Compound  Space group  System  Method  Remark  Result
KMnZnAs2  I-4m2  -  DFT-r2SCAN  -  mean atomic volume 23.3 A^3/atom
Ti2PTeS  R3m  (0001) surface  r²SCAN+D3  -  specific surface energy 0.27 J/m²
orthorhombic Au9MgK2  Pmna  -  DFT-r2SCAN  -  D_calc 12.07 g cm⁻³; formation energy with respect to competing phases 18 meV/atom; crystal binding energy relative to isolated atoms 3.16 eV/atom; DOS at EF 0.20 per eV per atom
monoclinic HfLi2O3  C2/c  ion: Cu, by: interstitial, directions: 1  HSE06 (on a learned potential's structures, which DFT didn't relax again where its forces were small, with any size correction from that potential's own relaxations, and in HSE06's lattice)  -  lowest barrier to long-range interstitial Cu migration with the HSE06 hybrid functional 0.24 eV
trigonal VCr2C2H  P-3m1  -  DFT-r2SCAN  -  ΔHf -0.23 eV/atom
GaTeI  P3m1  (11-21) surface  r²SCAN+D4  -  specific surface energy 0.30 J/m²
trigonal TaAl4N5  P3m1  (10-10) surface  DFT-r2SCAN  may be polar  specific surface energy 2.35 J/m²
cubic GaTlNaRbF6  F-43m  (110) surface  DFT-r2SCAN  -  specific surface energy 0.44 J/m²
trigonal Ti5Zn2N4  P-3m1  -  DFT-r2SCAN  -  magnetic moment per atom 0.00 μ_B/atom
Pr4Th6H6Se15  P63/m  -  DFT-HSE06  4f levels left out  computed bandgap 1.88 eV
orthorhombic In2BaTe4  Cccm  -  DFT-HSE06  -  computed minimum direct energy gap 2.15 eV
InGa2AlAs4  I-42m  -  HSE06+D3  -  mean atomic volume 23.3 A^3/atom